DFT results

Cu2Se3 in P21/m
functional: HSE06+D3
magnetic moment per atom: 0.00 Bohr magnetons per atom

Ga2TiS5 in P2_1/m, monoclinic
functional: r2SCAN+rVV10
volume per atom: 20.9 Å3/atom

Cs2Cd3S6(111) in C2/c, monoclinic
functional: r2SCAN+rVV10
remark: perhaps lowered by a distortion
surface energy per unit area: 0.37 J m-2

CuMgGeVO6 in P-1, triclinic
functional: r2SCAN+U
ΔE_f: -2.04 eV atom⁻¹